Computed values

Ta at the Rh(111)/N-terminated wurtzite AlN(000-1) coincidence interface, most favorable segregation site, 1 solute per 0.75 nm², supercell with 4:3 surface cells, rotation angle 30°, in-plane strains in AlN of -0.1% and -0.1%
functional: DFT-r2SCAN
remark: an idealized interface, with no sites tried inside the AlN
nearest N neighbor distance of the Ta solute: 2.31 Å
nearest Rh neighbor distance of the Ta solute: 2.61 Å
nearest Al neighbor distance of the Ta solute: 2.89 Å
Q_Bader(Ta solute): 1.87 e
magnetic moment of the Ta solute (Hirshfeld): 0.00 μB
Voronoi cell volume of the Ta solute: 13.1 Å³